DFT results

According to r2SCAN+rVV10, rutile TiO2 with 2 Al for Ti and 1 O vacancy in 8 formula units (lowest arrangement found, (101) film strained 50% of the way to the lattice of MoO2, space group P1) (remark: not checked against measurements; the film keeps a shear from its dopants' order) has an in-plane film strain due to the basal lattice mismatch (positive if tensile) of 3.47 % and an in-plane strain imposed via lattice parameter c (positive = tensile) of -2.93 %.